Computed values

amorphous ternary oxide containing indium and zinc in a mole ratio of 1 to 3, Zn atom (bonded to 4 O; 3.43 Å from the defect) at an O vacancy with one H 3.7 Å away (charge -1; as H on metal; the missing O was bonded to 4 Zn; the metals nearest to the vacant site are Zn at 1.3 Å, Zn at 1.7 Å, Zn at 1.7 Å, Zn at 2.8 Å and In at 3.3 Å) by r2SCAN meta-GGA (remark: such values missed their lab check; a learned potential made the glass; it may ionize in a larger cell; metals trap two of the electrons, and in HSE06 such forms are almost never as stable as charge +1; includes a lasting rearrangement of the glass) → quadrupole coupling C_Q of ⁶⁷Zn 26.7 MHz, field-gradient asymmetry η 0.22
low quartz (SiO2), H_i–Sn_Si pair, net spin 0 μB at charge +1 and 1 μB at charge 0 by r2SCAN meta-GGA → mass-weighted displacement ΔQ between the charge states (+1/0) 7.70 amu^½ Å, largest displacement of an atom between the charge states (+1/0) 0.56 Å
adsorbed Br atom on the Al-terminated (110) surface of Al3Ta carrying 6.5 preadsorbed Al per nm², 1.4 nm² cell by r2SCAN+rVV10//rev-vdW-DF2 (remark: the same calculation in rev-vdW-DF2 missed its lab check on clean surfaces) → adsorption energy (negative if bound) -3.30 eV, change in adsorption energy from the clean surface (positive if weaker) 0.16 eV
monoclinic HfO2, V_O–Y_Hf pair, in its lowest form at each charge by HSE06 hybrid DFT (remark: its two charges lie on unlike sites or axes; not checked against measurements) → transition level above valence band (0/-1) 4.52 eV, pressure coefficient of the transition level's height above the valence band (0/-1) 1 meV/GPa, pressure coefficient of the transition level's depth below the conduction band (0/-1) -1 meV/GPa
amorphous Ga-Zn oxide (Ga:Zn = 2:1), O atom (neighbours Ga at 1.83 Å (which has 4 O), Ga at 1.88 Å (5 O), Ga at 1.91 Å (4 O); 3.2 Å from the defect) at an O vacancy (charge 0; the missing O was bonded to 2 Ga and 1 Zn; nearest metals Ga at 1.5 Å, Ga at 1.6 Å, Zn at 3.3 Å, Ga at 3.3 Å and Ga at 3.5 Å) by r2SCAN with half a core hole (remark: such values missed their lab check; a learned potential made the glass) → shift of the onset of the O K-edge absorption (relative to the same atom without the defect) -0.16 eV, shift of the centroid of the O K-edge absorption (relative to the same atom without the defect) 0.24 eV
W on Hf's site near the interface of amorphous HfO2 on monolayer WS2, 5.7 Å into the amorphous HfO2 from interface 1, at a site bonded to 6 O by HSE06+D3(BJ) (remark: one site in one model) → net spin moment (charge state 0) 2 μB, length of the W atom's shortest bond, to O (charge state 0) 1.871 Å, intrinsic atomic orbital (IAO) charge of the W atom (charge state 0) 1.58 e, largest Hirshfeld spin of one atom, on W (charge state 0) 1.47 μB
reaction CH3C(O)CHC(CH2)O* → CH3C(O)CHCCH2* + O* on Si-terminated IrSi(011) (axes b < a < c) precovered with 2.5 OH per nm², 1.57 nm² cell by RPBE//rev-vdW-DF2 (remark: not checked against measurements) → reaction energy (each species adsorbed separately) 0.83 eV
W at the Σ9 (221)[1-10] symmetric tilt grain boundary in fcc Ir, substituting for Ir, 1.13 solute atoms per nm² by LAK + Landauer transport (remark: the same calculation in r2SCAN missed its lab check on pure metals' clean boundaries; may not be converged) → specific resistance added to the clean boundary's 0.058 fΩ m², specific resistance 0.732 fΩ m², mean electron reflection probability 58.5 %, Landauer conductance per area 0.7989 ×10¹⁵ S/m²
Ge-I, N_Ge–Ga_Ge pair, at the measured lattice, charge -1, spin 1/2, about C3v symmetry, nucleus: Ge with 4 Ge at 2.44 to 2.50 Å, 2.5 Å from the atom with the most spin, mean of 6 alike by r2SCAN on HSE06 geometries (remark: the cell is far too small for this state; sensitive to the k-mesh; rough, as it's sensitive to the k-mesh; the isotropic part lacks core polarization) → isotropic ⁷³Ge hyperfine coupling a -13.5 MHz, axial ⁷³Ge hyperfine coupling b (A∥ = a + 2b) -0.72 MHz
AlN in the flat-layer P6_3/mmc-type hexagonal structure (planarity imposed), with Mg on 16.7% and Si on 16.7% of cation sites, clamped to the wurtzite phase's (0001) plane at 0% biaxial strain, one quasi-random Al32Mg8Si8N48 cell by r2SCAN meta-GGA (remark: not checked against measurements) → lattice constant a 3.120 Å, lattice constant c 4.467 Å
Ni substituting for Al at the Σ3 (111)[1-10] symmetric tilt grain boundary in CsCl-type RuAl, 3.24 solute atoms per nm² by DFT-LDA → magnetic moment of the Ni solute 0.00 μB
one silicon atom on suspended monolayer 1H-WS2 with a single top-side sulfur vacancy by HSE06-D3(BJ) on r2SCAN+rVV10 geometries (remark: r2SCAN+rVV10 missed the one such barrier measured; bonds of the sheet break open; the atom probably desorbs more easily than it passes; assumes that the spin changes freely; partly strain, at r2SCAN+rVV10's lattice constant) → barrier to pass through the sheet from where it lands (from above) 4.42 eV, barrier to pass through the sheet from where it lands (from below) 1.88 eV
freestanding Hf0.5Zr0.5O2 membrane with (101) faces and 8 cation layers, derived from the polar oIII polymorph (Pca2_1), polar axis c, Hf and Zr in alternate planes, with 3 NH3 taken up on each face per 37 Å² cell by one-shot HSE06 on r2SCAN+rVV10 orbitals and geometries (remark: not checked against measurements; the bare film is only metastable; it may have no barrier to the lower form; some molecules are loosely bound and turn easily; sensitive to the arrangement of H; only metastable) → change in ionisation energy from the bare film (from the bulk band edge, mean of both faces) -1.73 eV
InN(0001) with adsorbed H, reaction AlCl3(g) + H* → AlCl2* + HCl(g) (exchange with a surface group; the molecule's Cl atom bonds to the surface group's H atom, and the rest of the molecule stays on the surface) at a surface In atom, H on three top atoms in four, 1.30 nm² cell by rev-vdW-DF2//r2SCAN+rVV10 (remark: not checked against measurements) → activation barrier (from the adsorbed state) 1.59 eV, transition-state energy (relative to the separated reactants) 0.11 eV, reverse barrier (from the adsorbed products) 0.51 eV
amorphous In-Ga-Zn-O (In:Ga:Zn = 1:3:2), Zn atom (bonded to 5 O; 2.81 Å from the defect) at interstitial H (charge -1; as a hydroxyl; nearest metals Zn at 2.4 Å, Ga at 2.4 Å, In at 2.7 Å, Zn at 2.8 Å and Zn at 2.8 Å) by HSE06 on r2SCAN geometries (remark: such values missed their lab check; a learned potential made the glass; metals trap two of the electrons, and in HSE06 such forms are almost never as stable as charge +1) → quadrupole coupling C_Q of ⁶⁷Zn -21.9 MHz
monoclinic Hf0.5Zr0.5O2 of space group P21/c doped with La (6.25% of cation sites) and Y (6.25% of cation sites), compensated by vacancies on 3.12% of O sites, stress-free, one quasi-random Hf14Zr14La2Y2O62 cell by r2SCAN+rVV10 → mean Born effective charge of La 4.26 e, mean Born effective charge of Hf 5.15 e, mean Born effective charge of Zr 5.19 e, mean Born effective charge of Y 4.00 e, mean Born effective charge of O -2.60 e
aqueous cleavage of the Si-N bond of SiCl(OH)2-NHSiH3 (a cluster model of nitride with leftover Cl) by OH⁻ with N(CH3)4⁺, 3 further explicit waters, etchant at 1 mol/L, its parts already together, associative path by ωB97M-V/SMD//B3LYP-D4 (remark: this method missed its lab check) → Gibbs energy of the reactant complex relative to the separated reactants (25 °C) -34.6 kJ/mol, Gibbs energy of the first transition state relative to the separated reactants (Si-O forms and H transfer, 25 °C) 24.4 kJ/mol, Gibbs energy of the first intermediate relative to the separated reactants (adduct, 25 °C) -37.5 kJ/mol, Gibbs energy of the second transition state relative to the separated reactants (H transfer, 25 °C) 34.6 kJ/mol, Gibbs energy of the second intermediate relative to the separated reactants (adduct, 25 °C) 7.0 kJ/mol, Gibbs energy of the third transition state relative to the separated reactants (Si-N breaks, 25 °C) 11.6 kJ/mol
Si(111) slab with H atoms on the remaining surface sites, band of the Si-H stretch of SiH bonded to three Si (2 modes per cell) at the reacting site after the step B2H6(g) → BH3* + BH3(g) (at two neighbouring top atoms (bare Si and bare Si)), 1.2 nm² cell by r2SCAN+rVV10 (remark: the product may have lower forms) → harmonic wavenumber (intensity-weighted mean) 2177 cm-1, anharmonic wavenumber (Morse estimate) 2098 cm-1, harmonic wavenumber with D in place of H 1565 cm-1
bare cubic TaN(100), distorted, surface Ta atom (bonded to 5 N, and to O of the adsorbate; 0.6 Å below the adsorbate-free surface's top heavy atom; one of 2 alike) beside intact adsorbed CF3COOH, coverage 0.65 per nm² by r2SCAN ΔSCF on r2SCAN+rVV10 geometries (remark: its lab check passed, but had no case like this; the thin slab distorts; the surface is metastable, as it has a lower form; the slab is probably too thin, so it may be 0.4 eV off; its calibration, in a metal, may not carry over) → core-level Ta 4f7/2 binding energy (from the Fermi level, calibrated to one measured line) 24.13 eV
α-Al2O3 (R-3c, #167), Si_Al–Cl_O pair, charge +1, spin 1/2, about C1 symmetry, nucleus: O with 1 Si at 1.73 Å and 3 Al at 1.87 to 2.18 Å, 1.73 Å from the atom with the most spin by HSE06 hybrid DFT (remark: this charge is never the stable one) → principal ¹⁷O hyperfine value (smallest in size) -64.0 MHz, principal ¹⁷O hyperfine value (middle in size) -64.5 MHz, principal ¹⁷O hyperfine value (largest in size) -86.3 MHz, core-polarization part of the isotropic ¹⁷O hyperfine coupling 4.37 MHz
the aqueous half-reaction [WO2F3(H2O)]⁻ + H⁺ + e⁻ ⇌ [WOF3(OH)(H2O)]⁻ by r2SCAN-D4/SMD//B3LYP-D4 with 12 explicit outer waters (remark: the method's mean absolute error on like measurements is 0.30 V) → standard reduction potential vs SHE -0.71 V
bare Ni(111), ordered monolayer of the phosphonic acid C10H6F17O3P (R-PO(OH)2 → RPO3H* + ½ H2, R = 1H,1H,2H,2H-perfluorodecyl) by optB88-vdW on rev-vdW-DF2 geometries (remark: this kind of calculation missed its lab check) → packing density with the lowest energy per molecule (out of 2.4, 2.75 and 3.21) 3.21 molecules/nm²
CH3OH* → CH3* + OH* on CH2CHCH2/Mo(110) (CH2CHCH2 precoverage = 2.7 nm⁻²), 1.12 nm² cell by harmonic transition-state theory on RPBE//rev-vdW-DF2 (remark: only an estimate, as no saddle converged) → log10 of the forward rate constant in s⁻¹ (200 °C) 5.9, log10 of the forward rate constant in s⁻¹ (300 °C) 7.3, log10 of the forward rate constant in s⁻¹ (400 °C) 8.4, log10 of the backward rate constant in s⁻¹ (300 °C, per site at unit coverages) -5.2
bulk CuI (F-43m), etch reaction CuI(s) + PMe3(g) → CuI(PMe3)(g) by RPBE//r2SCAN+rVV10 (remark: only r2SCAN+rVV10 has a lab check's verdict) → overall reaction energy per atom removed -0.54 eV